Cl in place of one Ru atom in the top plane of the Ru(0001) surface, Cl relaxes off the site by rev-vdW-DF2 (remark: this method missed its lab check on pure metals) => E_f(Cl_Ru) vs. HCl(g) − 0.5 H₂(g) and solid Ru -0.24 eV, segregation energy relative to the equivalent site 4.2 Å below the surface (negative if this site is favored) -4.50 eV
wurtzite GaN with Be on 2.08% of the cation sites and O on 2.08% of the anion sites, no applied stress, one SQS realization with cell contents Ga₄₇BeN₄₇O by r2SCAN+rVV10 (remark: not checked against measurements) => v_L along c at constant D 8.19 km s⁻¹
clean a-InGaZnO₄ slab, Si atom (in Cl5Si2; bonded to 2 Cl and Si, and to O of the surface) of reacted Si2Cl6 (split into Cl5Si2 (on O and Zn) and Cl (on Ga)), 0.86 nm⁻² coverage by r2SCAN ΔSCF on r2SCAN+rVV10 geometries (remark: not checked against measurements; one small patch, and a learned potential made the glass; other products may be lower) => Si 2p3/2 binding energy minus that of Si bonded to 3 Cl and Si in gaseous Si₂Cl₆ -0.92 eV, ΔBE_initial-state(Si 2p3/2) vs. Si bonded to 3 Cl and Si in Si₂Cl₆(g) -0.07 eV, core-hole screening contribution to the Si 2p3/2 binding energy shift with respect to Si bound to 3 Cl and another Si in gaseous Si₂Cl₆ -0.85 eV
Au_6 cluster adsorbed on Ta(110), unreacted with the surface by RPBE (remark: the same calculation in r2SCAN+rVV10 missed its lab check) => energy of the heaped or upright form less the flat-lying form 1.48 eV
gaseous Cr(CO)2, name: dicarbonylchromium by ωB97M-V//ωB97X-D3(BJ) (remark: spin-contaminated) => ΔE for cation relaxation from the neutral equilibrium structure -0.41 eV
NH₂/NH-terminated amorphous Si₃N₄ (4.3 NH₂/nm², 4.3 NH/nm²), reaction [C6H5S]* + Mo(CO)6 → [C6H5S]Mo(CO)5* + CO at a full inhibitor layer of benzenethiol (bound by PhSH + NH2* → C6H5S* + NH3; 3.4 per nm²), less one molecule per cell,, cell footprint 1.16 nm² by optB88-vdW//r2SCAN+rVV10 (remark: not checked against measurements; from a constrained structure, not a true saddle; its edge-sharing tetrahedra may be unusually reactive; one patch of a glass that a learned potential made; the slab has a lower form) => ΔE‡ relative to the separated reactants 1.60 eV, activation barrier from the adsorbed state 2.28 eV
α-Al₂O₃ (0001) (hydroxylated, bridging OH: 15.3 nm⁻²), surface O atom (bonded to H and 2 Al, and to Al of the adsorbate; donating 2 H bonds to O; 0.2 Å above the adsorbate-free surface's top heavy atom) beside the adsorbed product of the step O-H* + AlMe3 → O-AlMe2* + CH4, 0.73 nm⁻² coverage by r2SCAN+rVV10 (remark: the product may have lower forms) => O-H bond distance 0.98 Å, O-Al bond length (min) 1.87 Å, largest bonded O–Al distance 2.21 Å, distance from surface O to the bonded Al atom of the adsorbate 1.94 Å, closest H···O contact among donated hydrogen bonds 1.96 Å
single Zn atom on suspended single-layer 1H-WSe₂ with one V_Se in the top face, in the ground-state configuration by r2SCAN+rVV10 => vertical displacement from the sheet midplane, upward positive 1.70 Å, net Bader charge of Zn 0.23 e, Hirshfeld spin population of Zn, N↑ − N↓ 0.23 μB, total spin magnetic moment 2 μB, d_min(Zn–W) 2.60 Å